Compound & Case & Method & Remark & Adsorption energy, defined as E(adsorbate/surface) − E(surface) − E(free adsorbate) [eV] \\
\hline
GaMe3 adsorbed on amorphous SiO2 with 4.1 F per nm² & coverage 0.69 per nm², intact & ωB97M-V//r2SCAN+rVV10 & not checked against measurements; one small patch, and a learned potential made the glass; the surface is metastable, as it has a lower form & -0.59 \\